First-principles data

* V2NiAl (space group #123): r2SCAN meta-GGA electrons per atom (filled shells, V 3d) 4.0, band centre from the Fermi level (filled shells, V 3d) -1.60 eV, electrons per atom (filled shells, Ni 3d) 8.8, band centre from the Fermi level (filled shells, Ni 3d) -2.04 eV, electrons per atom (filled shells, Al 3p) 2.6, band centre from the Fermi level (filled shells, Al 3p) -3.15 eV
* Sc4Rh5In (space group #123): r2SCAN meta-GGA energy of formation -0.98 eV per atom
* Na7Ga2P5 (space group P21/m): r2SCAN meta-GGA electron density of states mass 0.98 m_e, effective density of conduction states at 300 K 2.4e+19 per cm³, distance to the next conduction band 0.04 eV, hole mass 1.1 m_e, hole density of states mass 1.8 m_e, effective density of valence states at 300 K 6.2e+19 per cm³
* C22H14F2 (space group #2): r²SCAN+rVV10 nearest neighbours (C–H) 1.08 Å, nearest neighbours (C–F) 1.36 Å, nearest neighbours (C–C) 1.37 Å
* C12H30O24Sm2 (space group #2): r²SCAN+rVV10 electron mass (along a) 3.0 m_e
* lithium niobate (LiNbO3) (space group #160): r2SCAN meta-GGA electrons per atom (filled shells, Nb 4d) 2.6, band centre from the valence band top (filled shells, Nb 4d) -3.83 eV, electrons per atom (filled shells, O 2p) 4.9, band centre from the valence band top (filled shells, O 2p) -2.43 eV
* Pr2Mo4O15 (space group P-1): r2SCAN meta-GGA elastic constant (C24) 2.3 GPa, elastic constant (C25) 3.4 GPa, elastic constant (C26) -4.6 GPa, elastic constant (C34) 4.9 GPa, elastic constant (C35) -0.7 GPa, elastic constant (C36) -4.5 GPa
* KHI (space group #160): r²SCAN+rVV10 nearest neighbours (H–H) 0.75 Å, nearest neighbours (K–H) 2.83 Å, nearest neighbours (H–I) 3.35 Å, nearest neighbours (K–I) 3.50 Å
* Sc5MnRh6 (space group #71): r2SCAN meta-GGA elastic constant (C11) 238 GPa, elastic constant (C12) 108 GPa, elastic constant (C13) 112 GPa, elastic constant (C22) 246 GPa, elastic constant (C23) 105 GPa, elastic constant (C33) 241 GPa
* YRuGe2 (space group #71): r2SCAN meta-GGA states at the Fermi level per eV per atom of its element (Y 4d) 0.53, states at the Fermi level per eV per atom of its element (Ru 4d) 0.90, states at the Fermi level per eV per atom of its element (Ge 4s) 0.036, states at the Fermi level per eV per atom of its element (Ge 4p) 0.33
* CaYRu4 (space group #216): r2SCAN meta-GGA volume 17.9 Å³ per atom
* CaYPd2P2 (space group #164): r2SCAN meta-GGA plasma frequency 4.03 eV, rms Fermi velocity 7.78 ×10⁵ m/s, resistivity times mean free path 23.9 ×10⁻¹⁶ Ω m², lowest plasma frequency 0.65 eV, highest plasma frequency 4.91 eV, resistivity times mean free path along best axis 16.1 ×10⁻¹⁶ Ω m²
* CsCl-type ScAu: r2SCAN meta-GGA plasma frequency 5.90 eV, rms Fermi velocity 6.67 ×10⁵ m/s, resistivity times mean free path 9.70 ×10⁻¹⁶ Ω m²
* Zr3Ni4Si2 (space group #189): r2SCAN meta-GGA volume 14.7 Å³ per atom
* Ti8NiSn2 (space group #8): r2SCAN meta-GGA calculated band gap with spin-orbit coupling 0.00 eV
* Ba5Ca2Ta3O15 (space group #87): r2SCAN meta-GGA magnetisation 0.031 T, spin polarisation at Fermi level -95 %